First-principles data

When the band of the antisymmetric Hf-O stretch of O bonded to three Hf and Mo (one mode per cell) at the reacting site after the step O-MoO2Cl* + H2O → O-MoO2(OH)* + HCl (earlier: MoO2Cl2 binds at O-H and loses Cl as HCl) on hydroxylated (-111)-oriented monoclinic HfO2 surface with 2.3 × 10¹⁴ terminal and 2.3 × 10¹⁴ bridging OH per cm² (lateral cell size 1.3 nm²) is calculated with r2SCAN+rVV10 (remark: the product may have lower forms; less sure, as it couples to atoms that were held), the proportion of the band due to the named motion is 70 %.
When γ-InSe (R3m) with As on 2% of the Se sites (3.4×10²⁰ cm⁻³) (bulk layered crystal, periodic array of neutral dopants, site beside 3 In (in its layer's lower half, along z), at the undoped r2SCAN+rVV10 lattice, site symmetry 3m, no spin-orbit coupling) is calculated with TASK on r2SCAN+rVV10 geometries (remark: not checked against measurements; another form is close in energy, and other methods may prefer it; the mass is rough, as the band is strongly mixed), the doped-to-undoped band velocity ratio at the Fermi surface, corrected for supercell band folding is 0.96.
We ran rev-vdW-DF2 on CH3CH2OH adsorbed on Ir(111) precovered with 2.5 Me-amd per nm² (1.61 nm² cell, Me-amd: N,N'-dimethylacetamidinate) (remark: this method missed its lab check on clean surfaces) and found that its energy of adsorption (negative = exothermic) is -0.79 eV.
When w-Al0.67Sc0.33N with 4.17% P on the anion sublattice (σ = 0, Al32Sc16P2N46 SQS (one configuration), homogeneous P reversal, wurtzite → h-BN-like → inverted wurtzite) is calculated with r2SCAN+rVV10, the mean distance moved by the anions relative to the cations is 1.078 angstrom and the anion effective charge Z_eff averaged over its displacement is -2.99 e.